First-principles data

V2Ni6Ir [C2/m, #12]; r²SCAN; quadrupole coupling size (Ir): 420 MHz; highest NQR line (Ir): 212 MHz
lithium nitridotungstate (Li6WN4) [P4_2/nmc, #137], conduction electrons; HSE06 with spin–orbit coupling; Seebeck coefficient at 600 K (doping 1e+18 per cm³): -754 μV/K; Seebeck coefficient at 600 K (doping 1e+19 per cm³): -556 μV/K; Seebeck coefficient at 600 K (doping 1e+20 per cm³): -360 μV/K; Seebeck coefficient at 600 K (doping 1e+21 per cm³): -177 μV/K
Ba2LaRuO6 [R-3, #148]; r2SCAN with spin–orbit coupling; orbital moments (spins along [0.57 −0.08 1], Ru): -0.018 μB; orbital moments (spins along [0.57 −0.08 1], O): 0.004 μB; orbital moments (spins along [1 −0.39 −0.13], Ru): -0.017 μB; orbital moments (spins along [1 −0.39 −0.13], O): 0.004 μB
RuIrB2 [P-6m2, #187]; r²SCAN; quadrupole coupling size (Ir): 317 MHz; highest NQR line (Ir): 159 MHz; field gradient Vzz (B): 0.03 ×10²¹ V/m²
junction between InGaSb (In content 43.75%) and AlGaSb (Al content 93.75%) grown on Al0.75Ga0.25Sb(110); HSE06 with spin–orbit coupling; calculated first layer's gap: 0.341 eV
Li2EuGeSe4 [I-42m, #121]; r2SCAN+U; Neel temperature: 7.7 K; mean field temperature: 10 K; Curie Weiss temperature: -11 K; magnon bandwidth: 0.78 meV; fastest magnon speed: 0.47 km/s; slowest magnon speed: 0.38 km/s
Y2IrB10 [Pbam, #55], 193Ir Mössbauer spectroscopy; r²SCAN; quadrupole splitting (Ir): -1.03 mm/s; field gradient Vzz (Ir): -6.66 ×10²¹ V/m²; field gradient's asymmetry (Ir): 0.17
Ni3Rh2B2 [C2/m, #12]; r²SCAN; universal anisotropy index: 0.77